Calculated properties

Formula  Space group  System  Theory  Remark  Substitutional energy [eV]
tetragonal GeS2  I-42d, tetragonal  Bi_S center, 1 in 20  hybrid DFT (HSE06)  -  1.53
hexagonal WMoSeTe3  P-6m2, hexagonal  Nb_W center (next to 6 Te), 1 in 6  hybrid DFT (HSE06)  doubtful: it includes the strain energy of another functional's geometry  -1.08
Heusler TaCo2Al  -  Nb_Co center, 1 in 16  DFT (r2SCAN)  -  2.65
monoclinic In3PAsSb  Pm, monoclinic  Te_As center (site 1 of 2), 1 in 4  TM  doubtful  0.38
full-Heusler HfNi2Sn  Fm-3m  Ta substituting for Hf, 1 in 8  DFT (r2SCAN)  doubtful  1.09
Cu2SiTe3  Cc  I substituting for Te (site 3 of 3), 1 in 18  PET-OMat-S (machine-learned potential)  -  0.60
orthorhombic intermetallic HfZr3Bi4  Pmmn, orthorhombic  Na_Hf center, 1 in 4  DFT-PBEsol  -  0.88
Mg2RhGa  P63/mmc  Al substituting for Ga, 1 in 8  DFT (LDA)  doubtful: it includes the strain energy of another functional's geometry  -0.07